At the LDA level, C20H16Br4FeS8Se8 (P-1, #2) (-0.8% equibiaxial strain in (010)) shows a theoretical band gap of 0.0 eV.
According to PET-OMat-S (machine-learned potential), YPdP (P-6m2, #187) has an elastic stiffness c44 of 49.57 GPa, a Poisson's ratio from the Hill-averaged bulk and shear moduli of 0.310, a longitudinal sound speed in the polycrystalline material of 5.249 km s⁻¹, an aggregate shear-wave velocity VS of 2.756 km s⁻¹ and a θD from elastic constants of 343.6 K.
According to HSE06, TaWCo9Cu (R3m) has a volume per atom of 12 Å³/atom.
At the PBEsol level, Ti3Ga4 (Immm, #71) (+1% axial strain in the [100] direction) shows an electronic density of states near the Fermi level (within about 0.2 eV) of 0.518 states/eV per atom, an energy relative to the unstrained structure of 0.398 meV/atom and a uniaxial stress σ (positive in tension) of 1.238 GPa.
According to r2SCAN+SOC, Ti2CSi MAX phase has a theoretical band gap of 0.0 eV.
According to PBEsol+DMFT, Pt10NiPd (Cm, #8) has a largest screened d-shell local moment in the paramagnetic phase of 0.610 μB, a largest instantaneous d-shell magnetic moment of 1.065 μB and a quasiparticle mass enhancement of 1.174.
According to r2SCAN, Hg4CdSe2Te3 (R3m) (on the lattice of Hg4ZnSe2Te3) has an avg. NN distance rNN of 2.726 Å and a Cd-site bond length averaged over the 4 nearest neighbours of 2.715 Å.
At the EAM (force field) level, Fe10CoPd (C2/m, #12) (uniaxially strained by +2% along [010], zero transverse strain) shows an energy relative to the unstrained structure of 3.266 meV/atom and a uniaxial stress σ (positive in tension) of 4.363 GPa.
At the v2-sregTM level, AgCuBi2O2S2 (P-4m2, #115) shows an E_onset (α = 10 μm⁻¹) of 1.858 eV, a 589 nm reflectivity of 36.41 %, an index of refraction at 589 nm of 3.848, a k (589 nm) of 0.838, an index of refraction at 193 nm of 2.158 and a k (193 nm) of 2.232.
According to r2SCAN+rVV10, TiMo2NbTe8 (Pmm2, #25) has an E_form of -0.4 eV/atom.
At the r2SCAN level, K2ZrPoO6 (Fm-3m, #225) shows a theoretical minimum direct band gap of 1.036 eV.
At the r2SCAN+rVV10 level, BaB2O3F2 (P31m) (on the lattice of PbB2O3F2) shows a conduction-band effective mass of 1.83 mₑ.
At the PBEsol level, SrTaAsO6 (P312, #149) shows an E_form of -2.4 eV/atom.
According to r2SCAN, MgRh6Ni (C2/m, #12) (remark: doubtful: it includes the strain energy of another functional's geometry) has an E_form of -0.1 eV/atom.
According to PET-OMAD-S (machine-learned potential), AuAg2In4 (C2/m, #12) has an E_form of -0.1 eV/atom.
At the HSE06 level, ordered MgGeTe0.75S0.25Se (P1, #1) shows a theoretical band gap of 1.5 eV.